1. Mo6Ag (Fmmm), (010) surface, 11.0 Å film: PET-OMat-S (machine-learned potential) γ_surf 2.33 J/m^2
2. (110) Y2AuP2O surface (C2/m), 11.5 Å slab: SG4 (remark: doubtful: it includes the strain energy of another functional's geometry) γ_surf 1.22 J/m^2
3. (0001) Mo3InS3 surface (P6_3/m), 8.8 Å slab: r²SCAN γ_surf 0.96 J/m^2
4. Sc2Ga3AlN6 (C2/m), (100) surface, 9.1 Å film: PBEsol γ_surf 2.15 J/m^2
5. (010) Cs2SiH2F4 surface (C2/m), 8.8 Å slab: r2SCAN-L (remark: doubtful: it includes the strain energy of another functional's geometry) γ_surf 0.43 J/m^2
6. (11-20) Ba2ZnAl surface (R3m), 4.5 Å slab: HSE06 (remark: doubtful: it includes the strain energy of another functional's geometry) γ_surf 0.48 J/m^2
7. (100) Cs2ReFBr5 surface (I4mm), 11.2 Å slab: r²SCAN (remark: not the ground state) γ_surf 0.11 J/m^2
8. (110) CuSnSb2 surface (I-42d), 6.5 Å slab: PET-OMAD-S (machine-learned potential) γ_surf 0.55 J/m^2
9. ZrNbRuC (P-6m2), (11-20) surface, 7.8 Å film: HSE12s (remark: doubtful: it includes the strain energy of another functional's geometry) γ_surf 2.26 J/m^2
10. (10-10) Ca2MgS3 surface (P-3m1), 10.1 Å slab: r2SCAN+rVV10 γ_surf 1.33 J/m^2
11. (11-20) RbPtO6I surface (P312), 5.2 Å slab: PBEsol γ_surf 0.75 J/m^2
12. Ge2SeTe (R3m), (11-20) surface, 8.2 Å film: PBEsol γ_surf 0.33 J/m^2
13. (100) Ni2InSn2 surface (Pmmn), 6.6 Å slab: r²SCAN γ_surf 0.78 J/m^2
14. (100) HfS surface (I4_1md), 11.8 Å slab: HSE06 (remark: doubtful: it includes the strain energy of another functional's geometry) γ_surf 1.75 J/m^2
15. InAl3As3Sb (Cm), (010) surface, 10.4 Å film: r2SCAN+D3(BJ) (remark: doubtful: it includes the strain energy of another functional's geometry) γ_surf 0.83 J/m^2
16. (010) Sc3PTe surface (P2_1/m), 7.8 Å slab: HSE06 (remark: doubtful: it includes the strain energy of another functional's geometry) γ_surf 1.32 J/m^2
17. (010) CdGePAs surface (Cc), 16.5 Å slab: PBEsol γ_surf 0.65 J/m^2
18. (010) ZrAuGa surface (Pnma), 8.0 Å slab: r²SCAN γ_surf 1.90 J/m^2
19. (100) Fe4Pt4Ni surface (I4/mmm), 12.1 Å slab: r²SCAN γ_surf 2.29 J/m^2
20. PtPd5Ag4 (P4/mmm), (110) surface, 7.9 Å film: r²SCAN γ_surf 1.44 J/m^2
21. (0001) Pd2SnSe3 surface (P-3m1), 10.0 Å slab: OFR2 (remark: doubtful: it includes the strain energy of another functional's geometry) γ_surf 0.37 J/m^2
22. (010) CuP4 surface (P2_1/c), 4.8 Å slab: WC (remark: doubtful: it includes the strain energy of another functional's geometry) γ_surf 0.94 J/m^2
23. CrPdAs (Pnma), (001) surface, 11.3 Å film: PBEsol γ_surf 1.38 J/m^2
24. (010) KBr2 surface (C2/m), 7.4 Å slab: vdW-DF-cx (remark: doubtful: it includes the strain energy of another functional's geometry) γ_surf 0.21 J/m^2
25. (11-20) Mg4Rh2SnGe surface (P-6m2), 6.6 Å slab: PET-OMat-S (machine-learned potential) γ_surf 0.95 J/m^2
26. Cs2K2OsO4 (C2/m), (010) surface, 12.8 Å film: r²SCAN γ_surf 0.49 J/m^2
27. (110) rutile VO2 surface (P4_2/mnm), 6.4 Å slab: PBEsol γ_surf 0.36 J/m^2
28. UBiTe (P4/nmm), (100) surface, 6.5 Å film: r²SCAN (remark: doubtful: it includes the strain energy of another functional's geometry) γ_surf 0.75 J/m^2
29. CoCu (R-3m), (11-20) surface, 7.4 Å film: rev-vdW-DF2 (remark: doubtful: it includes the strain energy of another functional's geometry) γ_surf 2.31 J/m^2
30. (100) In6P5As surface (C2), 12.5 Å slab: r2SCAN+D3(BJ)-ATM γ_surf 0.82 J/m^2
31. (010) Ta2WMo2 surface (Fmm2), 4.6 Å slab: PBEsol γ_surf 2.98 J/m^2
32. (001) lacunar spinel V4GeSe8 surface, 15.1 Å slab: PBEsol γ_surf 0.35 J/m^2